First-principles data

compound; symmetry; case; method; remark; electron affinity χ [eV]
BiInSe3(010) surface; Pnma; 6.1 Å film; HSE12s; doubtful: the step to a band edge, which was taken from another method's bands, may not hold here; 3.83
Fr2TlAlF6; Fm-3m; (110) surface, 12.9 Å film; r2SCAN+D3(BJ); -; 1.71
LaBS3; P21/m; (100) surface, 5.0 Å film; LAK; -; 3.63
Pb3S2Br2(001) surface; C2/m; 7.6 Å film; HSE06; -; 3.60
ilmenite-type ZnSnO3; R-3; (11-20) surface, 5.3 Å film; HSE06; -; 4.74
Mn2SnS6; C2/m; 2D slab, 1 layer; PBEsol+SOC; -; 5.86
MgGe2I6; C2/m; sheet, 2 layers; MS0; -; 3.34
InAlSb2; P-4m2; (100) surface, 20.2 Å film; HSE06; -; 3.81
LaOAt; -; Se dopant on an O site in a sheet, 1 in 8; HSE06; -; 2.45
K2CdGeSe4; -; (100)-cut slab, about 8 Å thick (on the ordered crystal's own axes); PBEsol; -; 3.91
HgZnSe2; -; (100) film, about 11 Å thick ({10-10} on the underlying hexagonal axes), with Te for the outermost Se; HSEsol; -; 4.17
ordered Cd0.75Hg0.25S0.5Se0.5(11-20) surface; R3m; 4.2 Å film; HSE12; -; 3.56